Within r2SCAN, SrGeRuO6 (P-31c) is found to have a mean Ru spin magnetic moment including the spin polarization it induces of 1.89 Bohr magnetons. LuRuO4 (P21/c) was studied in r2SCAN, where its mean Ru spin magnetic moment including the spin polarization it induces equals 2.52 Bohr magnetons. Within r2SCAN, SrMnAsF (P4/nmm) is found to have a mean Mn spin magnetic moment including the spin polarization it induces of 4.48 Bohr magnetons. RhPt2Au intermetallic (P4/mmm) was studied in r2SCAN, where its mean Rh spin magnetic moment including the spin polarization it induces equals 1.18 Bohr magnetons and its mean Pt spin magnetic moment including the spin polarization it induces equals 0.36 Bohr magnetons. MgCoCrS4 (Imma) was studied in r2SCAN, where its mean Cr spin magnetic moment including the spin polarization it induces equals 3 Bohr magnetons. Within r2SCAN, Rb2NiFeS4 (Fddd) is found to have a mean Ni spin magnetic moment including the spin polarization it induces of 1.7 Bohr magnetons and a mean Fe spin magnetic moment including the spin polarization it induces of 3.69 Bohr magnetons. the thallium chromium bromide Tl4CrBr6 (P4/mnc) was studied in r²SCAN+U+rVV10, where its mean Cr spin magnetic moment including the spin polarization it induces equals 4 Bohr magnetons. the scandium manganese silicide Sc2MnSi2 (C2/m) was studied in r2SCAN, where its mean Mn spin magnetic moment including the spin polarization it induces equals 2.71 Bohr magnetons. Sr3ZnIrO6 (C2/c) was studied in r2SCAN, where its mean Ir spin magnetic moment including the spin polarization it induces equals 1 Bohr magnetons. litidionite (KNaCuSi4O10) was studied in r²SCAN+U, where its mean Cu spin magnetic moment including the spin polarization it induces equals 1 Bohr magnetons. Within r²SCAN+U+rVV10, the thallium manganese tin chloride TlMnSnCl5 (C2/c) is found to have a mean Mn spin magnetic moment including the spin polarization it induces of 5 Bohr magnetons. the copper magnesium oxide Cu2MgO4 (Cmcm) was studied in r2SCAN, where its mean Cu spin magnetic moment including the spin polarization it induces equals 1.46 Bohr magnetons. Within r²SCAN+rVV10, Cs2TcIBr5 (I4mm) is found to have a mean Tc spin magnetic moment including the spin polarization it induces of 3 Bohr magnetons. Within r²SCAN+U+rVV10, the titanium chloride TiCl3 (C2/m) is found to have a mean Ti spin magnetic moment including the spin polarization it induces of 1 Bohr magnetons. Within r2SCAN, the platinum indium fluoride PtInF6 (P-1) is found to have a mean Pt spin magnetic moment including the spin polarization it induces of 1 Bohr magnetons. Within r²SCAN+U+rVV10, MnTiF6·6H2O (R-3) is found to have a mean Mn spin magnetic moment including the spin polarization it induces of 5 Bohr magnetons.